First-principles data

| compound | case | functional | remark | mean Hf–O back-bond ICOHP on the unmodified surface (bonds that stay intact, surface Hf later lifted and bonded to 6 added F) [eV] | mean ICOHP after surface treatment for the intact hafnium–oxygen back bonds of a lifted surface Hf attached to 6 added F [eV] |
|---|---|---|---|---|---|
| restructured bare (001) surface of monoclinic HfO2 following uptake of 17.1 HF per nm² | 1.05 nm² surface cell | r2SCAN+rVV10 | a rebuilt layer, which a real surface needn't reach; from a provisional projection | -7.79 | -4.14 |